DFT results

We ran ωB97X-D3(BJ) on the gas-phase oxidative addition MoCp(CO)(NO) + CH4 → MoH(CH3)Cp(CO)(NO) and found that its C–H interatomic distance for the bond undergoing reaction in the second reactant is 1.10 Å, its Mayer bond order of the reacting C-H bond in the second reactant is 1.00 and its C Hirshfeld charge (reactant 2) is -0.17 e.
When the polar Pca2₁ phase of ZrO₂ with 6.25 cat.% Lu and 6.25 cat.% Nb (fully relaxed, one Zr₂₈Lu₂Nb₂O₆₄ SQS, uniform shift-across (SA) switching path through Pbcm, O passing through the cation planes) is calculated with r2SCAN+rVV10, the volume per cation at the transition state is 33.07 Å^3 and the calculated bandgap (at the transition state) is 3.70 eV.
We ran rev-vdW-DF2//r2SCAN+rVV10 on CO2 adsorbed on bare amorphous InGaZnO4 (coverage 0.86 per nm², intact) (remark: not checked against measurements; one small patch, and a learned potential made the glass; a bond of the surface opens) and found that its ΔE_ads (negative means binding) is -0.89 eV.
When substitutional Nb on the Mg site in MgO (most stable configuration of each charge state) is calculated with HSE06 hybrid DFT (remark: the supercell may bias an open shell's anisotropy; not checked against measurements), the CTL (+2/+1) referenced to the valence band edge, cell volume changed hydrostatically by -1.5% is 3.618 eV, the CTL (+2/+1) referenced to the valence band edge, cell volume changed hydrostatically by +1.5% is 3.661 eV, the charge transition level ε(+2/+1) relative to the VBM at -2% biaxial strain in the (001) plane, most favorable defect orientation is 3.538 eV, the charge transition level ε(+2/+1) relative to the VBM at +2% biaxial strain in the (001) plane, most favorable defect orientation is 3.685 eV, the ε(+2/+1) − E_VBM for the lowest-energy orientation under [110] uniaxial stress at -1% strain is 3.592 eV and the ε(+2/+1) − E_VBM for the lowest-energy orientation under [110] uniaxial stress at +1% strain is 3.608 eV.
We ran r2SCAN (VASP) on Ga on C's site at the intrinsic stacking fault on (111) in C in Fd-3m (charge -1) (remark: not checked against measurements) and found that its ΔE_seg (site adjacent to the fault plane, nearest position, negative = segregation favored) is -0.610 eV.
When the chromium–zinc neutral-atom pair in isolation (lowest-energy electronic solution found, vs. two non-interacting atoms) is calculated with scalar-relativistic MP2 (remark: not checked against measurements), the interaction energy at a separation of 0.6 Å is 625.5 eV, the interaction energy at a separation of 0.7 Å is 358.7 eV, the interaction energy at a separation of 0.8 Å is 218.9 eV, the interaction energy at a separation of 0.9 Å is 137.7 eV, the interaction energy at a separation of 1 Å is 88.01 eV and the interaction energy at a separation of 1.1 Å is 57.21 eV.
We ran r2SCAN meta-GGA on substitutional Be on the Si site in zinc-blende CSi (most stable configuration of each charge state) (remark: the spin is unsure; not checked against measurements) and found that its (-/0) level relative to the valence band maximum is 0.24 eV, its rate of change with pressure of ET − EV for the (0/-1) level is 2 meV/GPa and its pressure coefficient of the energy separation from the (0/-1) level up to the CBM is -5 meV/GPa. In experiments on CSi (phase not stated), the defect level above the valence band is 0.42 eV (for Be, acceptor, first of two levels, simplified model analysis, Hall measurements).
We ran rev-vdW-DF2 on H-H bond scission in adsorbed H₂ to give 2 H* on Ir(211) (remark: it probably has a faster way to split; the saddle is mainly another motion than the bond's breaking) and found that its H–H distance at the transition state (breaking bond) is 0.77 Å, its magnitude of the imaginary vibrational wavenumber at the saddle point, slab kept rigid is 330 cm^-1, its net charge on the adsorbate at the saddle point (Bader partitioning) is 0.02 e and its E_ZPE(TS) − E_ZPE(IS) is 0.01 eV.
When wurtzite AlN with Y on 25% of the cation sites, with the dopants filling whole columns along c (stress-free, Al36Y12N48 cell, lowest unconstrained path found for polarization reversal in 48 formula units) is calculated with HSE06 on r2SCAN+rVV10 geometries (remark: not checked against measurements), the ferroelectric switching barrier is 74.0 meV per formula unit.
We ran r2SCAN+rVV10 on wurtzite AlN doped with 8.33% Gd on the cation sites ((0001) layer under equibiaxial strain of -3%, one Al₄₄Gd₄N₄₈ special quasi-random cell, domain-wall-free polarity inversion through the h-BN-like layered structure) (remark: not checked against measurements) and found that its ferroelectric switching barrier is 644.8 meV per formula unit and its energy offset of the reversed-polarization state from the starting state, without dopant migration is 0.8 meV per formula unit.
When a Ga atom (bonded to 5 O at 1.82 to 2.19 Å) in amorphous In-Ga oxide (In:Ga = 2:1) (defect-free, quenched sample 1) is calculated with r2SCAN meta-GGA (remark: such values missed their lab check; a learned potential made the glass), the ⁷¹Ga NMR quadrupolar coupling parameter C_Q is 24.3 MHz and the quadrupolar asymmetry parameter ηQ is 0.17.
When Hacac adsorbed on Si-terminated CoSi2(111) (Hacac: acetylacetone (enol)) is calculated with rev-vdW-DF2 (remark: this method missed its lab check on binding energies), the free energy of adsorption with harmonic vibrational contributions at 200 °C and 10 Pa is 0.60 eV, the free energy of adsorption with harmonic vibrational contributions at 300 °C and 10 Pa is 0.90 eV and the free energy of adsorption with harmonic vibrational contributions at 400 °C and 10 Pa is 1.20 eV.
We ran r2SCAN with HSE06 band edges on substitutional Fe on the Ga site in beta-Ga₂O₃ in C2/m, No. 12 (4i Wyckoff site, 6 O neighbours, mean distance 2.00 Å) (remark: the carriers may be the host's own; a charge may not be stable; this method missed its lab check on levels) and found that its zero-phonon line energy E_ZPL for capture of an electron by the defect with charge +2 is 3.38 eV, its E_rel (e⁻ capture at q = +2) is 0.61 eV, its average phonon energy for electron capture in charge state +2 is 70 meV, its S (Huang–Rhys, lower bound) for e⁻ capture at q = +2 is 8.7, its classical electron capture barrier for charge state +2 is 3.12 eV and its emission linewidth at 300 K for electron capture by the +2 charge state is 0.52 eV.
When the transition state in the aqueous cleavage of the Ge-Si bond of Ge(GeH3)(SiH3)(OH)-SiH3 (a cluster model of SiGe) by HF (3 further explicit waters, etchant at 1 mol/L, direct path with no adduct; at this point: Ge-F forms, Ge-Si breaks and 2 H transfers) is calculated with ωB97M-V/SMD//B3LYP-D4, the Ge-Si WBO (bond to leaving group) is 0.08, the IAO charge on the central Ge atom is 0.87 e, the charge of the departing Si atom in the intrinsic atomic orbital basis is -0.21 e and the WBI of the forming Ge–F bond is 0.55.
We ran DFT (PBEsol) on the polar Pca2₁ phase of ZrO₂ with 6.25 cat.% Y and 6.25 cat.% Ta (biaxially strained (-2%) (001) film, one Zr₂₈Y₂Ta₂O₆₄ special quasi-random supercell, monodomain state, direction 1 the long axis and direction 3 the polar axis, with P measured from fluorite) (remark: not checked against measurements) and found that its elastic tensor component C11 is 424 GPa, its elastic tensor component C22 is 379 GPa, its elastic tensor component C33 is 388 GPa, its elastic tensor component C23 is 145 GPa, its elastic tensor component C13 is 138 GPa and its elastic tensor component C12 is 192 GPa.
We ran HSE06 hybrid DFT on Cr diffusing interstitially in monoclinic O₂Zr (path: the lowest for long-range travel along one line, charge +3) (remark: not checked against measurements) and found that its activation barrier for hopping is 2.32 eV.
When a Si vacancy in beta-N₄Si₃ (charge -3, spin 1/2, about Cs symmetry, nucleus: Si with 4 N at 1.65 to 1.78 Å, part of the defect, 1.65 Å from the atom with the most spin) is calculated with PBEsol on HSE06 geometries, the net spin within the atom's Voronoi cell is 0.008 electrons.
We ran r2SCAN+rVV10 on Fe(acac)3 adsorbed on bare Cu(111) (associative (non-dissociative) adsorption at 0.67 nm⁻²) (remark: partly dissociated, with a bond stretched by over 18%) and found that its net atoms-in-molecules (Bader) charge on the adsorbate is -0.72 e, its ΔΦ_ads is -1.43 eV and its adsorbate magnetic moment, Hirshfeld spin analysis, magnitude is 3.96 μ_B.
When a 4-layer stack of InSe in AbbA CaaC AccA CbbC stacking (sites lettered from the bottom, anions in capitals) is calculated with rev-vdW-DF2 with spin-orbit coupling (remark: not checked against measurements), the valence-band maximum (VBM) energy referenced to the upper vacuum level, at a fraction 0.12 of the path from Γ to K is -5.621 eV, the proportion of the valence-band-edge state localised in layer 1 from the bottom is 18 %, the proportion of the valence-band-edge state localised in layer 2 from the bottom is 32 %, the proportion of the valence-band-edge state localised in layer 3 from the bottom is 32 %, the proportion of the valence-band-edge state localised in layer 4 from the bottom is 18 % and the conduction band minimum at Γ relative to the top vacuum level is -5.020 eV.
We ran r2SCAN meta-GGA on a Zn atom (bonded to 5 O; 3.31 Å from the defect) at an O vacancy (charge 0; the missing O was bonded to 2 Ga and 1 Zn; nearest metals Ga at 1.5 Å, Ga at 1.8 Å, Ga at 3.2 Å, Zn at 3.3 Å and Zn at 3.4 Å) in amorphous In-Ga-Zn oxide (In:Ga:Zn = 1:1:2) (remark: such values missed their lab check; a learned potential made the glass; includes a lasting rearrangement of the glass) and found that its C_Q(⁶⁷Zn) is -23.5 MHz and its quadrupolar asymmetry parameter ηQ is 0.36.
When W replacing Al at the (101)[010] STGB in θ-CuAl₂ (substitutional at the most open Al site, one solute per 0.92 nm²) is calculated with r2SCAN meta-GGA (remark: not checked against measurements; a lower structure of the clean boundary exists), the E_seg relative to a substitutional site in bulk CuAl₂ (negative if bound) is 0.25 eV.
When a freestanding nanowire (growth direction [110], diameter 0.65 nm) of PTa in I4₁md, No. 109 (10 atoms per unit cell, composition Ta₅P₅, T = 300 K, transport along the wire axis) is calculated with PBEsol on rescaled r2SCAN geometries (remark: not checked against measurements; partly reconstructed from the ideal cut), the ballistic conductance is 3.32 G₀, the ballistic conductance per unit cross-sectional area is 0.778 ×10¹⁵ S/m², the ballistic G/A as a fraction of the bulk value is 14.3 and the σ/σ_bulk (same constant τ) is 12.6.
We ran HSE06 on r2SCAN geometries on interstitial F at the threading mixed (a+c) dislocation in GaN in P63mc (Burgers vector 1/3⟨11-23⟩, line along [0001], glide plane (1-100), lowest core structure found, one defect per 10.4 Å of line) (remark: the same calculation in r2SCAN missed its lab check in Si; the core shifts or is rebuilt, so it depends on the defects' spacing; may not be converged with the cell's size) and found that its defect–dislocation interaction energy at EF = Eg/2 above the VBM, attraction counted as positive, charge 0 at the core and -1 in bulk is 3.43 eV, its defect–dislocation binding energy for q = +2, positive for attraction is 5.25 eV and its defect–dislocation binding energy for q = -1, positive for attraction is 3.29 eV.
We ran r2SCAN + T-matrix and Boltzmann transport on P on B's site in BN in F-43m (charge +1, 1 unpaired electron, no free-carrier scattering, 1e20 defects/cm³) (remark: this method missed its lab check on dopants that give free carriers; the defect's scattering is probably a little low; leaves out scattering by the defect's spin or reorientation) and found that its mode-averaged phonon-defect scattering rate at 3 THz with only the interatomic force constants (IFCs) perturbed is 0.046 ns⁻¹, its mode-averaged phonon-defect scattering rate at 4 THz with only the interatomic force constants (IFCs) perturbed is 0.15 ns⁻¹, its mode-averaged phonon-defect scattering rate at 6 THz with only the interatomic force constants (IFCs) perturbed is 0.84 ns⁻¹, its mode-averaged phonon-defect scattering rate at 8 THz with only the interatomic force constants (IFCs) perturbed is 3.1 ns⁻¹, its mode-averaged phonon-defect scattering rate at 12 THz with only the interatomic force constants (IFCs) perturbed is 27 ns⁻¹ and its mode-averaged phonon-defect scattering rate at 16 THz with only the interatomic force constants (IFCs) perturbed is 77 ns⁻¹.